Computed values

Q: What does r²SCAN+rVV10 on r²SCAN geometries give for the recoil ejection of F from the surface of Si(100)-(2×1), with one H on each dimer atom, then modified (H replaced by F: 1.7 per nm²) (kick along the outward normal to the F atom, which has 1 F-Si bond to the surface and is outermost, 1.18 nm² cell at 0 K) (remark: the same calculation in r2SCAN missed its lab check on differences between elements' cohesive energies)?
A: The frozen-atom removal energy (to take neutral F far away with every atom frozen) is 5.85 eV.

Task: estimate the DFT (r2SCAN) result for Wᵢ in Cu₂O (Pn3̄m) (remark: the guest may have taken a host atom's site; this charge state isn't settled).
Answer: distance from the W atom to its nearest neighbour, O (charge +3) 1.86 Å

Q: What does DFT (r2SCAN) give for an interstitial N2 molecule in amorphous InGaZnO4 of low density (5.53 g/cm³) (charge 0, as an N2 molecule, with N bonded to no metal, and N bonded to no metal) (remark: a learned potential made the glass)?
A: The N-N bond length is 1.096 Å, the highest harmonic wavenumber of the defect's atoms, with the host held is 2375 cm-1 and the mean Bader charge of that N is -0.04 e.

Task: estimate the DFT (r2SCAN) result for Ru (P6₃/mmc) (in uniaxial strain normal to (0001), lateral lattice held).
Answer: longitudinal modulus (at small strain) 683 GPa